Computed values

MgBeSn2P4 (space group I-4, tetragonal) by HSE -> elastic stiffness c44 52.17 GPa, Poisson's ratio from the Hill-averaged bulk and shear moduli 0.263, longitudinal wave speed c_L in a polycrystal 5.823 km/s, transverse acoustic velocity v_T in polycrystalline form 3.300 km/s, elastic Debye temperature θ_D 389.3 K